First-principles data

r2SCAN gives an In atom (bonded to 4 O at 2.06 to 2.16 Å) in amorphous In-Ga-Zn oxide (In:Ga:Zn = 2:2:1) (defect-free, quenched sample 2) (remark: such values missed their lab check, which had only other elements; a learned potential made the glass) a ¹¹⁵In nuclear quadrupole coupling constant (C_Q) of -294 MHz and a ηQ of 0.63.
r2SCAN with semicore states predicts that an In atom (bonded to 5 O at 2.05 to 2.43 Å) in InGaZnO4 in a low-density amorphous state at 5.53 g/cm³ (no defects, quench #4) (remark: such values missed their lab check, which had only other elements; a learned potential made the glass) has a ¹¹⁵In nuclear quadrupole coupling constant (C_Q) of -226 MHz.
LAK on r2SCAN geometries predicts that an In atom (bonded to 6 O; 2.60 Å from the defect) at interstitial H (charge -1; as a hydroxyl; nearest metals In at 2.5 Å, Zn at 2.5 Å, In at 2.6 Å, In at 2.6 Å and Zn at 2.7 Å) in amorphous In-Ga-Zn oxide (In:Ga:Zn = 2:1:1) (remark: such values missed their lab check, which had only other elements; a learned potential made the glass; metals trap two of the electrons, and in HSE06 such forms are almost never as stable as charge +1) has a ¹¹⁵In nuclear quadrupole coupling constant (C_Q) of -119 MHz.
r2SCAN gives an In atom (bonded to 5 O; to 6 O without the defect; 3.09 Å from the defect) at an O vacancy holding two H (charge 0; as two H on metals; the missing O was bonded to 2 In and 2 Ga; nearest metals Ga at 1.7 Å, Ga at 2.2 Å, In at 2.4 Å, In at 2.4 Å and Zn at 3.6 Å) in amorphous In-Ga-Zn oxide (In:Ga:Zn = 4:2:3) (remark: such values missed their lab check, which had only other elements; a learned potential made the glass) a ¹¹⁵In nuclear quadrupole coupling constant (C_Q) of -184 MHz and a ηQ of 0.62.
LAK on r2SCAN geometries gives an In atom (bonded to 5 O; 3.54 Å from the defect) at an O vacancy (charge 0; the missing O was bonded to 1 In, 1 Ga and 2 Zn; nearest metals Ga at 1.8 Å, Zn at 1.9 Å, Zn at 2.4 Å, In at 2.5 Å and In at 3.4 Å) in amorphous InGaZnO_x (In/Ga/Zn molar ratio 3/1/2) (remark: such values missed their lab check, which had only other elements; a learned potential made the glass) a ¹¹⁵In nuclear quadrupole coupling constant (C_Q) of 202 MHz.
HSE06 on r2SCAN geometries predicts that an In atom (bonded to 5 O; 3.67 Å from the defect) at an O vacancy (charge +2; the missing O was bonded to 3 In and 1 Zn; nearest metals In at 2.0 Å, In at 2.2 Å, In at 2.6 Å, Zn at 2.8 Å and Zn at 2.9 Å) in In-Zn-O in the amorphous phase (In:Zn at. ratio 1:3) (remark: such values missed their lab check, which had only other elements; a learned potential made the glass; includes a lasting rearrangement of the glass) has a ¹¹⁵In nuclear quadrupole coupling constant (C_Q) of 207 MHz.
HSE06 on r2SCAN geometries gives an In atom (bonded to 6 O; 2.61 Å from the defect) at interstitial H (charge +1; as a hydroxyl; nearest metals In at 2.6 Å, In at 2.7 Å, In at 2.7 Å, In at 3.0 Å and Ga at 3.0 Å) in In-Ga-O in the amorphous phase (In:Ga at. ratio 1:1) (remark: such values missed their lab check, which had only other elements; a learned potential made the glass; includes a lasting rearrangement of the glass) a ¹¹⁵In nuclear quadrupole coupling constant (C_Q) of -102 MHz.
HSE06 on r2SCAN geometries gives an In atom (neighbours O at 2.12, 2.13, 2.14, 2.17, 2.28 and 2.32 Å; nearest metal In at 3.05 Å; 2.68 Å from the defect) at interstitial H (charge +1; as a hydroxyl; nearest metals In at 2.6 Å, Zn at 2.7 Å, In at 2.7 Å, Ga at 2.7 Å and In at 2.8 Å) in amorphous InGaZnO_x (In/Ga/Zn molar ratio 3/1/1) (remark: such values missed their lab check, which had only other elements; a learned potential made the glass) a ¹¹⁵In nuclear quadrupole coupling constant (C_Q) of 255 MHz and a ηQ of 0.39.
LAK on r2SCAN geometries predicts that an In atom (bonded to 6 O; 3.59 Å from the defect) at an O vacancy holding two H (charge 0; as two H on metals; the missing O was bonded to 1 In, 1 Ga and 1 Zn; nearest metals Zn at 1.9 Å, Ga at 1.9 Å, In at 2.3 Å, Zn at 3.4 Å and Zn at 3.5 Å) in amorphous InGaZnO_x (In/Ga/Zn molar ratio 5/1/6) (remark: such values missed their lab check, which had only other elements; a learned potential made the glass) has a ¹¹⁵In nuclear quadrupole coupling constant (C_Q) of -297 MHz.
HSE06 on r2SCAN geometries predicts that an In atom (bonded to 6 O at 2.13 to 2.43 Å) in In-Ga-O in the amorphous phase (In:Ga at. ratio 3:1) (no defects, quench #3) (remark: such values missed their lab check, which had only other elements; a learned potential made the glass) has a ¹¹⁵In nuclear quadrupole coupling constant (C_Q) of 122 MHz.
HSE06 on r2SCAN geometries gives an In atom (bonded to 5 O at 2.11 to 2.24 Å) in amorphous InGaZnO_x (In/Ga/Zn molar ratio 1/3/6) (no defects, quench #3) (remark: such values missed their lab check, which had only other elements; a learned potential made the glass; the sign means little, as η is near 1) a ¹¹⁵In nuclear quadrupole coupling constant (C_Q) of -175 MHz.
r2SCAN with semicore states predicts that an In atom (bonded to 6 O at 2.16 to 2.52 Å) in In-Zn-O in the amorphous phase (In:Zn at. ratio 1:5) (no defects, quench #1) (remark: such values missed their lab check, which had only other elements; a learned potential made the glass) has a ¹¹⁵In nuclear quadrupole coupling constant (C_Q) of 237 MHz.
HSE06 on r2SCAN geometries predicts that an In atom (bonded to 5 O at 2.09 to 2.19 Å) in In-Zn-O in the amorphous phase (In:Zn at. ratio 5:1) (no defects, quench #2) (remark: such values missed their lab check, which had only other elements; a learned potential made the glass) has a ¹¹⁵In nuclear quadrupole coupling constant (C_Q) of 250 MHz.
r2SCAN gives an In atom (with a share of the trapped electrons; neighbours O at 2.02, 2.23, 2.50 and 2.57 Å; H at 2.39 Å; nearest metal Zn at 2.46 Å; 1.86 Å from the defect) at an O vacancy holding one H (charge -1; as H on metal; the missing O was bonded to 1 In, 1 Ga and 2 Zn; nearest metals In at 1.9 Å, Ga at 1.9 Å, Zn at 2.4 Å, Zn at 2.4 Å and Zn at 3.4 Å) in amorphous InGaZnO_x (In/Ga/Zn molar ratio 2/1/3) (remark: such values missed their lab check, which had only other elements; a learned potential made the glass; it may ionize in a larger cell; metals trap two of the electrons, and in HSE06 such forms are almost never as stable as charge +1) a ¹¹⁵In nuclear quadrupole coupling constant (C_Q) of -564 MHz and a ηQ of 0.47.
r2SCAN gives an In atom (bonded to 5 O; 3.92 Å from the defect) at an O vacancy holding two H (charge 0; as two H on metals; the missing O was bonded to 3 In and 1 Ga; nearest metals In at 2.2 Å, In at 2.2 Å, In at 2.2 Å, Ga at 2.3 Å and In at 3.1 Å) in amorphous InGaZnO_x (In/Ga/Zn molar ratio 4/1/1) (remark: such values missed their lab check, which had only other elements; a learned potential made the glass) a ¹¹⁵In nuclear quadrupole coupling constant (C_Q) of -75 MHz and a ηQ of 0.36.
r2SCAN predicts that an In atom (with a share of the trapped electrons; neighbours O at 2.18, 2.25, 2.25 and 2.26 Å; nearest metal In at 3.08 Å; 1.91 Å from the defect) at an O vacancy holding one H (charge -1; as H on metal; the missing O was bonded to 3 In; nearest metals In at 1.8 Å, In at 1.9 Å, In at 2.2 Å, In at 3.5 Å and In at 3.5 Å) in a-In2O3 (remark: such values missed their lab check, which had only other elements; a learned potential made the glass; it may ionize in a larger cell; metals trap two of the electrons, and in HSE06 such forms are almost never as stable as charge +1; the sign means little, as η is near 1) has a ¹¹⁵In nuclear quadrupole coupling constant (C_Q) of 208 MHz and a ηQ of 0.87.